Formula & Space group & Method & Remark & Formation energy per atom [eV atom⁻¹] \\
\hline
Ag$_2$InAlSSe$_3$ & P1 & DFT (PBEsol) & - & -0.50 \\
Ru$_3$Ir$_2$Co$_2$ & R$\bar{3}$m & rMS-RPBEl & doubtful: it includes the strain energy of another functional's geometry & 0.12 \\
CsScO$_2$ & R$\bar{3}$m & MACE-MPA-0 (machine-learned potential) & - & -2.66 \\
Mg$_2$HgZnS$_4$ & I$\bar{4}$2m & PET-OMat-S+D3(BJ) (machine-learned potential) & - & -1.01 \\
SnMoS$_4$ & Cm & vdW-DF-cx & doubtful: it includes the strain energy of another functional's geometry & -0.52 \\
MgZr$_3$As & Pm$\bar{3}$m & MACE-MPA-0 (machine-learned potential) & - & 0.00 \\
PbSnCdSe$_3$ & Imm2 & DFT (r2SCAN) & - & -0.56 \\
CoFe6Ni7 & P4/mmm & PET-OMat-S (machine-learned potential) & - & -0.05 \\